Computed values

compound, space group, case, functional, remark, result, experimental value
CsNdTi2O6, P4/mmm, -, DFT (PBE), -, unit-cell parameter a 4.007 angstrom; c-axis lattice parameter 7.890 angstrom; theoretical density 6.147 g/cm^3; average nearest-neighbor distance 2.138 angstrom, -
α-GeTe, R3m, -, DFT (PBE), without LO-TO splitting, highest phonon wavenumber at q = 0 (without LO–TO splitting) 135 cm-1, "highest zone-centre phonon = 123 cm⁻¹ (rhombohedral, A1 mode, Raman)"
BiSbTe₃, -, "2D sheet, both in-plane lattice constants changed by -3%", DFT (PBEsol), -, average nearest-neighbor distance 3.003 angstrom; height difference Δz between the highest and lowest atoms 7.708 angstrom; shortest Bi–neighbor distance in the first coordination shell 3.015 angstrom; longest Bi bond length in the first coordination shell 3.185 angstrom, -
Ga₆Al₂TeSe₇, "P3m1, trigonal", "(101̄0) plane strained biaxially by +1%, remaining dimensions unchanged", r2SCAN+D3(BJ), -, m_h* (harmonic average over directions) 0.281 mₑ; strain energy per atom 0.939 meV per atom; average of the two in-plane principal stresses (tension taken as positive) 0.706 GPa, -
Hf₃S₄Se₂, "P3̄m1, trigonal", +1.5% (0001) biaxial strain, HSE06@PBE, -, computed minimum direct band gap 2.360 eV, -
MgPbN₂, "R3̄m, rhombohedral", -, PET-OMat-S+D3(BJ) (machine-learned potential), -, formation energy 0.06 eV per atom, -
ScAlO3, Cm, -, DFT (PBEsol), -, electron band mass 1.88 mₑ, -
CdHgCl₂Br₂, "P2₁/m, monoclinic", -, PBE+D3(BJ), -, shortest Cd–neighbor distance in the first coordination shell 2.669 angstrom; longest Cd bond length in the first coordination shell 2.793 angstrom, -